PBEsol ΔSCF on r²SCAN+rVV10 geometries gives a surface O atom (bonded to 2 Hf, and to In of the adsorbate; 0.7 Å below the adsorbate-free surface's top heavy atom) beside the adsorbed product of the step O-H* + InMe3 → O-InMe2* + CH4 on (-111)-oriented monoclinic HfO2 after surface hydroxylation (2.3 × 10¹⁴ terminal and 2.3 × 10¹⁴ bridging OH groups/cm²) (θ = 0.76 nm⁻²) (remark: its lab check passed, but had no case like this; the product may have lower forms) a binding energy Eb of the oxygen 1s level with respect to the vacuum level of the surface without adsorbates (calibrated to one measured line) of 535.00 eV and a ΔBE(O 1s) vs. the substrate peak of -0.35 eV. r²SCAN ΔSCF on r²SCAN+rVV10 geometries gives a surface O atom (bonded to Zn, and to C of the adsorbate; accepting an H bond from O; 0.6 Å above the adsorbate-free surface's top heavy atom) beside intact adsorbed CO on hydroxylated wz-ZnO(0001) (5.6 μ-OH nm⁻²) (θ = 0.92 nm⁻²) (remark: the slab has an unscreened polarization field; the slab's own field lowers the top's lines by roughly 0.2 eV against the substrate's; a bond of the surface opens) a binding energy Eb of the oxygen 1s level with respect to the vacuum level of the surface without adsorbates (calibrated to one measured line) of 534.42 eV, a ΔBE(O 1s) vs. the substrate peak of 1.14 eV and an initial-state contribution to the substrate-referenced oxygen 1s binding-energy shift of 0.50 eV. r²SCAN ΔSCF on r²SCAN+rVV10 geometries predicts that a surface O atom (bonded to 3 La, and to Ru of the adsorbate; 0.1 Å above the adsorbate-free surface's top heavy atom) beside intact adsorbed RuO4 on La2O3(0001) (hexagonal phase, clean surface) (θ = 0.83 nm⁻²) (remark: its lab check passed, but had no case like this; a little less sure, as it converged slowly) has a binding energy Eb of the oxygen 1s level with respect to the vacuum level of the surface without adsorbates (calibrated to one measured line) of 533.32 eV. PBEsol ΔSCF on r²SCAN+rVV10 geometries gives an O atom (bonded to C, and to 2 W of the surface; one of 2 alike) of intact adsorbed CoCp(CO)2 on uncovered (110) face of tungsten (θ = 0.88 nm⁻²) (remark: its lab check passed, but had no case like this; at best metastable, as a reacted form is lower) an EB(O 1s) (EF = 0, calibrated to one experimental line) of 531.51 eV. r²SCAN ΔSCF on r²SCAN+rVV10 geometries predicts that a surface O atom (bonded to 2 Ti, and to Si of the adsorbate; 0.2 Å above the adsorbate-free surface's top heavy atom) beside the adsorbed product of the step Si2Cl6 → SiCl3* + SiCl3* (SiCl3 = trichlorosilyl) on TiO2(110) (rutile, clean surface) (θ = 0.87 nm⁻²) (remark: its lab check passed, but had no case like this; the product may have lower forms) has a binding energy Eb of the oxygen 1s level with respect to the vacuum level of the surface without adsorbates (calibrated to one measured line) of 536.96 eV, a ΔBE(O 1s) vs. the substrate peak of 0.90 eV, an initial-state contribution to the substrate-referenced oxygen 1s binding-energy shift of 0.01 eV and a final-state term of ΔEB(O 1s) relative to the substrate peak of 0.89 eV. HSE06 ΔSCF on r²SCAN+rVV10 geometries gives a surface O atom (bonded to 2 Ga, and to Hf of the adsorbate; 1.4 Å below the adsorbate-free surface's top heavy atom) beside the adsorbed product of the step O-Hf(NEtMe)3* + H2O → O-Hf(NEtMe)2(OH)* + HNEtMe (earlier: Hf(NEtMe)4 binds at O-H and loses NEtMe as HNEtMe) on am-InGaZnO4 with a surface OH concentration of 6.9 per nm² (θ = 0.86 nm⁻²) (remark: its lab check passed, but had no case like this; one small patch, and a learned potential made the glass; the surface is metastable, as it has a lower form; the product may have lower forms) a binding energy Eb of the oxygen 1s level with respect to the vacuum level of the surface without adsorbates (calibrated to one measured line) of 535.04 eV and a ΔBE(O 1s) vs. the substrate peak of 0.50 eV. PBEsol ΔSCF on r²SCAN+rVV10 geometries gives a surface O atom (bonded to 2 Zr, and to C of the adsorbate; 0.6 Å below the adsorbate-free surface's top heavy atom) beside intact adsorbed CF3COOH on hydroxyl-covered monoclinic ZrO2(-111) with a bridging OH density of 4.5 × 10¹⁴ cm⁻² (θ = 0.75 nm⁻²) (remark: its lab check passed, but had no case like this; at best metastable, as a reacted form is lower; a bond of the surface opens) a binding energy Eb of the oxygen 1s level with respect to the vacuum level of the surface without adsorbates (calibrated to one measured line) of 536.48 eV and a ΔBE(O 1s) vs. the substrate peak of 1.65 eV. PBEsol ΔSCF on r²SCAN+rVV10 geometries gives a surface O atom (bonded to H, and to O of the adsorbate; 0.2 Å above the adsorbate-free surface's top heavy atom) beside reacted atomic O (turned into HO2 (with OH from the slab, on Ga)) on β-phase Ga2O3 (010) facet with a hydroxyl layer of 5.8 terminally bound and 5.8 bridge-bonded OH per nm² (θ = 0.73 nm⁻²) (remark: its lab check passed, but had no case like this; other products may be lower; less sure, as electrons probably drifted into a level that the hole pulls down) a binding energy Eb of the oxygen 1s level with respect to the vacuum level of the surface without adsorbates (calibrated to one measured line) of 538.83 eV and a ΔBE(O 1s) vs. the substrate peak of 3.06 eV. r²SCAN ΔSCF on r²SCAN+rVV10 geometries predicts that an O atom (bonded to 2 O, and to Ti of the surface) of intact adsorbed O3 on fully NH-covered TiN(111), with NH on the N sites that continue the bulk lattice (θ = 1.08 nm⁻²) (remark: its lab check passed, but had no case like this; an idealized termination; at best metastable, as a reacted form is lower; a bond of the surface opens) has an EB(O 1s) (EF = 0, calibrated to one experimental line) of 534.06 eV. HSE06 ΔSCF on r²SCAN+rVV10 geometries gives an O atom (bonded to C; accepting an H bond from O) of intact adsorbed hexafluoroacetylacetone (enol) on clean Cu2O(111) (θ = 0.81 nm⁻²) (remark: its lab check passed, but had no case like this; another termination may be more stable; the surface is metastable, as it has a lower form; includes a rearrangement of the slab; at best metastable, as a reacted form is lower; less sure, as electrons probably drifted into a level that the hole pulls down) a binding energy Eb of the oxygen 1s level with respect to the vacuum level of the surface without adsorbates (calibrated to one measured line) of 536.25 eV and a ΔBE(O 1s) vs. the substrate peak of 0.58 eV. PBEsol ΔSCF on r²SCAN+rVV10 geometries gives a surface O atom (bonded to Si, and to Co of the adsorbate; 0.3 Å below the adsorbate-free surface's top heavy atom) beside the adsorbed product of the step O-Co(C5H5)* + H2O2 → O-Co(OOH)* + CpH (earlier: CoCp2 binds at O-H and loses Cp as CpH) on α-cristobalite SiO2(101) slab with single (Q3) silanols at a coverage of 4.9 nm⁻² (θ = 0.61 nm⁻²) (remark: its lab check passed, but had no case like this; the product may have lower forms) a binding energy Eb of the oxygen 1s level with respect to the vacuum level of the surface without adsorbates (calibrated to one measured line) of 536.23 eV and a ΔBE(O 1s) vs. the substrate peak of -1.71 eV. PBEsol ΔSCF on r²SCAN+rVV10 geometries predicts that a surface O atom (bonded to Al, and to Si of the adsorbate; level with the adsorbate-free surface's top heavy atom) beside the adsorbed product of the step O-H* + Si2Cl6 → O-Si(SiCl3)Cl2* + HCl (SiCl3 = trichlorosilyl) on OH/H-terminated AlN(10-10) (one OH on each top-layer Al, one H on each top-layer N) (θ = 1.08 nm⁻²) (remark: its lab check passed, but had no case like this; the surface is metastable, as it has a lower form; the product may have lower forms) has a binding energy Eb of the oxygen 1s level with respect to the vacuum level of the surface without adsorbates (calibrated to one measured line) of 536.37 eV. PBEsol ΔSCF on r²SCAN+rVV10 geometries predicts that an O atom (bonded to 2 Si of the surface) of adsorbed atomic O on Cl/Si0.5Ge0.5(100)-(2×1) with two Cl per dimer, one on each atom (θ = 0.82 nm⁻²) (remark: one random arrangement of the alloy; a bond of the surface opens) has a binding energy Eb of the oxygen 1s level with respect to the vacuum level of the surface without adsorbates (calibrated to one measured line) of 537.12 eV. r²SCAN ΔSCF on r²SCAN+rVV10 geometries gives a surface O atom (bonded to In, and to W of the adsorbate; 1.0 Å above the adsorbate-free surface's top heavy atom) beside reacted WF6 (split into F5W (on In and O) and F (on In)) on adsorbate-free In2O3(111) in the bixbyite structure (θ = 0.56 nm⁻²) (remark: its lab check passed, but had no case like this; other products may be lower; less sure, as electrons probably drifted into a level that the hole pulls down) a binding energy Eb of the oxygen 1s level with respect to the vacuum level of the surface without adsorbates (calibrated to one measured line) of 537.05 eV, a ΔBE(O 1s) vs. the substrate peak of 2.11 eV and a final-state term of ΔEB(O 1s) relative to the substrate peak of 0.65 eV. r²SCAN ΔSCF on r²SCAN+rVV10 geometries predicts that a surface O atom (bonded to 4 Mg, and to Hf of the adsorbate; 0.4 Å above the adsorbate-free surface's top heavy atom) beside intact adsorbed Hf(NEtMe)4 on clean MgO(100) (θ = 0.71 nm⁻²) (remark: its lab check passed, but had no case like this) has a binding energy Eb of the oxygen 1s level with respect to the vacuum level of the surface without adsorbates (calibrated to one measured line) of 534.07 eV, a ΔBE(O 1s) vs. the substrate peak of 0.20 eV, an initial-state contribution to the substrate-referenced oxygen 1s binding-energy shift of 0.81 eV and a final-state term of ΔEB(O 1s) relative to the substrate peak of -0.61 eV. HSE06 ΔSCF on r²SCAN+rVV10 geometries gives an O atom (in CO2; bonded to C) of reacted CO2 (inserted into a surface Si-Si bond) on Si(100)-(2×1), with one NH2 and one H on each dimer, and every NH2 on the same side of the row (coverage 0.85 per nm²) (remark: other products may be lower; less sure, as electrons probably drifted into a level that the hole pulls down) a binding energy Eb of the oxygen 1s level with respect to the vacuum level of the surface without adsorbates (calibrated to one measured line) of 535.28 eV. r²SCAN ΔSCF on r²SCAN+rVV10 geometries gives an O atom (bonded to C and Hf, and to Al of the surface) of intact adsorbed Hf(MeCp)2Me(OMe) on am-Al2O3 with a surface OH concentration of 7.2 per nm² (θ = 0.45 nm⁻²) (remark: its lab check passed, but had no case like this; one small patch, and a learned potential made the glass; the surface is metastable, as it has a lower form; a bond of the surface opens) a binding energy Eb of the oxygen 1s level with respect to the vacuum level of the surface without adsorbates (calibrated to one measured line) of 536.74 eV, a ΔBE(O 1s) vs. the substrate peak of 0.71 eV, an initial-state contribution to the substrate-referenced oxygen 1s binding-energy shift of 0.52 eV and a final-state term of ΔEB(O 1s) relative to the substrate peak of 0.19 eV. HSE06 ΔSCF on r²SCAN+rVV10 geometries predicts that an O atom (bonded to H and C, and to Ta of the surface) of intact adsorbed EtOH on am-Ta2O5 with a surface OH concentration of 4.7 per nm² (θ = 0.79 nm⁻²) (remark: its lab check passed, but had no case like this; one small patch, and a learned potential made the glass; the surface is metastable, as it has a lower form) has a binding energy Eb of the oxygen 1s level with respect to the vacuum level of the surface without adsorbates (calibrated to one measured line) of 538.48 eV and a ΔBE(O 1s) vs. the substrate peak of 3.16 eV. PBEsol ΔSCF on r²SCAN+rVV10 geometries predicts that an O atom (in O4Ru; bonded to Ru) of reacted RuO4 (inserted into a surface bond) on Cl-terminated Ge(100)-(2×1) (one Cl per dimer atom) (θ = 0.78 nm⁻²) (remark: its lab check passed, but had no case like this; other products may be lower; less sure, as electrons probably drifted into a level that the hole pulls down) has a binding energy Eb of the oxygen 1s level with respect to the vacuum level of the surface without adsorbates (calibrated to one measured line) of 536.62 eV. HSE06 ΔSCF on r²SCAN+rVV10 geometries predicts that an O atom (in O4Ru; bonded to Ru, and to N of the surface) of reacted RuO4 (split into O3Ru (on Ga and N) and O (on Ga)) on bare GaN(10-10) (coverage 1.01 per nm²) (remark: its lab check passed, but had no case like this; other products may be lower; less sure, as electrons probably drifted into a level that the hole pulls down) has a binding energy Eb of the oxygen 1s level with respect to the vacuum level of the surface without adsorbates (calibrated to one measured line) of 537.45 eV. PBEsol ΔSCF on r²SCAN+rVV10 geometries predicts that an O atom (bonded to H and C, and to Cu of the surface; donating an H bond to O) of intact adsorbed acetylacetone (enol) on uncovered (100) face of copper (θ = 0.99 nm⁻²) (remark: its lab check passed, but had no case like this) has an EB(O 1s) (EF = 0, calibrated to one experimental line) of 532.22 eV. r²SCAN ΔSCF on r²SCAN+rVV10 geometries predicts that an O atom (bonded to S) of intact adsorbed SO2 on Ru(0001), with a quarter layer of O in hcp hollows (2×2) (coverage 0.99 per nm²) has an EB(O 1s) (EF = 0, calibrated to one experimental line) of 530.03 eV. r²SCAN ΔSCF on r²SCAN+rVV10 geometries gives an O atom (in OS; bonded to S, and to Ta of the surface) of reacted SOCl2 (split into OS (on Ta) and 2 × Cl (on Ta)) on clean cubic TaN(100) in a distorted geometry (θ = 0.65 nm⁻²) (remark: its lab check passed, but had no case like this; the thin slab distorts; the surface is metastable, as it has a lower form; the slab is probably too thin, so it may be 0.4 eV off; other products may be lower) an EB(O 1s) (EF = 0, calibrated to one experimental line) of 530.78 eV. RPBE ΔSCF on r²SCAN+rVV10 geometries predicts that an O atom (bonded to O, and to 2 Pt of the surface) of intact adsorbed O2 on bare Pt(111) (coverage 0.94 per nm²) has an EB(O 1s) (EF = 0, calibrated to one experimental line) of 531.43 eV.